tetragonal BaTe₂ in I4/mcm / DFT-r2SCAN / magnetic moment 0.00 μB/atom
WSe₂/WSeS bilayer / HSE06 with r²SCAN's spin-orbit shift / theoretical lower sheet's gap 1.90 eV / theoretical upper sheet's gap 1.72 eV
I4/mmm In(101) on Pnnm FeP2(001) / r²SCAN+rVV10 with HSE06 band edges (remark: this method failed a lab check: a barrier's change between two metals on one substrate) / electron barrier 0.777 eV / hole barrier 0.838 eV
cubic Ag(111)/monoclinic Ca₃V₂O₈(112̄) junction / r²SCAN+rVV10 / shortest distance across 2.36 Å / interface dipole 0.571 eV
cubic Ca(100)/tetragonal CuPN₂(110) junction, lattice match 2 / r²SCAN+rVV10 (remark: this method failed a lab check: work of separation) / work of separation 2.78 J/m²
tetragonal Cu₂ZnSiTe₄(001)/rhombohedral CuGaO₂(011̄2) junction / r²SCAN+rVV10 / work of separation 0.638 J/m² / shortest distance across 2.07 Å / interface dipole 0.197 eV
cubic PbSe(110)/rhombohedral SrCN₂(112̄0) junction / r²SCAN+rVV10 / work of separation 0.823 J/m² / shortest distance across 2.53 Å / interface dipole 1.27 eV
hexagonal BaAg₅(0001)/cubic TiN(100) junction, lattice match 2 / r²SCAN+rVV10 / work of separation 1.20 J/m² / shortest distance across 2.40 Å / contact potential 1.26 eV
Cd in contact with AlP(110) / r²SCAN with HSE06 band edges (remark: this method failed a lab check: a barrier's change between two contacts on one III–V crystal; this method failed a lab check: a barrier's change between two nitrides or other such compounds on Si or Ge) / electron barrier 0.840 eV / hole barrier 1.42 eV
cubic HfO₂(111)/monoclinic SrBiO₃(011) heterojunction, lattice match 2 / r²SCAN+rVV10 with HSE06 band edges / valence offset (film less substrate) -2.69 eV / conduction offset (film less substrate) 1.65 eV
cubic Ir(100)/cubic TiN(100) junction / r²SCAN+rVV10 / work of separation 3.24 J/m² / shortest distance across 2.05 Å / contact potential 2.95 eV
hexagonal Bi₃CuTi₂Zr₃(213̄0) surface in P6₃/mcm / r²SCAN+rVV10 / surface energy 1.36 J/m2
orthorhombic CrB(010)/hexagonal Ru(101̄0) junction / r²SCAN+rVV10 / work of separation 5.75 J/m² / shortest distance across 2.02 Å / contact potential 0.209 eV
cubic CuI(110)/orthorhombic P₂O₅(100) junction / r²SCAN+rVV10 / work of separation 0.108 J/m² / shortest distance across 3.15 Å / interface dipole -0.102 eV
junction between Al₀.₉₃₇₅Ga₀.₀₆₂₅As₀.₅₆₂₅P₀.₄₃₇₅ and Ga₀.₈₁₂₅Al₀.₁₈₇₅As, strained to GaAs (001) / HSE06 with spin–orbit coupling / electron barrier from the first layer into the second 0.209 eV / hole barrier from the first layer into the second -0.589 eV / theoretical first layer's gap 1.91 eV / theoretical second layer's gap 1.53 eV
GaAlP2 in P-4m2 / DFT-HSE06 / least vertical distance from the electrons' band to the next, near its edge, in HSE06, up to 5 eV 0.01 eV